Crystal	Theory	Remark	Result
single Ru adatom at an A step (with a square microfacet) of Rh(111)	PBEsol	functionals disagree on its spin	distance to the nearest Rh atom at the step's foot 2.45 Å; Bader charge at the foot of the step 0.18 e; absolute Hirshfeld spin moment at the foot of the step 0.63 μB
single Rh adatom on a pseudomorphic Rh monolayer on Ru(0001)	r2SCAN+rVV10	the added element's arrangement is assumed	distance to the closest Rh atom at the energetically most favorable site 2.48 Å; height above the topmost atom of the clean surface at the most stable adsorption site 1.91 Å; Bader charge in the most favourable adsorption site 0.00 e; unsigned Hirshfeld spin moment of the adatom in its ground-state adsorption site 0.89 μB; hcp-site energy referenced to the fcc site -0.098 eV